Simulation summary

We ran binary-encounter-Bethe (BEB) theory on Hartree-Fock orbitals with an ωB97M-V threshold on gaseous CH2SH (name: sulfanylmethyl radical) (remark: not checked against measurements) and found that its Maxwellian EII rate coefficient at kT_e = 2 eV is 4.1e-16 m³/s, its Maxwellian EII rate coefficient at kT_e = 3 eV is 2.3e-15 m³/s, its Maxwellian EII rate coefficient at kT_e = 5 eV is 1.2e-14 m³/s and its Maxwellian EII rate coefficient at kT_e = 10 eV is 5.3e-14 m³/s.

We ran transition-state theory on r2SCAN+rVV10 on the reaction N-H* + SiMe3(NMe2) → N-SiMe3* + HNMe2 (first ligand exchange) on AlN(10-10) passivated with NH2 on Al and H on N, one on each top-layer atom (cell cross-section 0.93 nm² parallel to the surface) (remark: this method missed its lab check on barriers) and found that its base-10 logarithm of the rate constant (s⁻¹) at 100 °C, with the adsorbed state as the initial state is -11.2, its base-10 logarithm of the rate constant (s⁻¹) at 200 °C, with the adsorbed state as the initial state is -6.2, its base-10 logarithm of the rate constant (s⁻¹) at 300 °C, with the adsorbed state as the initial state is -2.9 and its base-10 logarithm of the rate constant (s⁻¹) at 400 °C, with the adsorbed state as the initial state is -0.5.

We ran transition-state theory on optB88-vdW//r2SCAN+rVV10 on the reaction O-H* + RuCpEt(CO)2 → O-Ru(C5H5)(CO)2* + C2H6 (RuCpEt(CO)2 = dicarbonyl(cyclopentadienyl)(ethyl)ruthenium) on OH- and NH-terminated β-Si3N4(0001) (6.0 OH/nm², 6.0 NH/nm²) (supercell area 1.50 nm², p_gas = 10 Pa) (remark: r2SCAN+rVV10 missed its lab check on sticking probabilities; the slab has a lower form) and found that its log₁₀ of the net reaction rate per surface site (s⁻¹) at 150 °C, side reactions ignored is -6.5, its log₁₀ of the net reaction rate per surface site (s⁻¹) at 250 °C, side reactions ignored is -5.5, its log₁₀ of the net reaction rate per surface site (s⁻¹) at 350 °C, side reactions ignored is -4.8 and its log₁₀ of the net reaction rate per surface site (s⁻¹) at 450 °C, side reactions ignored is -4.2.

We ran ωB97M-V/SMD//B3LYP-D4 on the aqueous cleavage of the Si-O bond of Si(OH)3-OAl(OH)3⁻ (a cluster model of a silicate of Al) by H3PO4 (3 further explicit waters, etchant at 1 mol/L, associative path) (remark: this method missed its lab check; the metal has fewer neighbors than in many solids, so may react far more easily than its film; the metal may hold too few waters; forms with a further bridge, which can be much lower, were left out) and found that its activation free energy at 25 °C (largest rise from the reactants or any earlier minimum) is 71.6 kJ/mol and its log10 of the reaction rate per bond in 1/s from the Eyring equation at 25 °C with 1 M etchant is 0.2.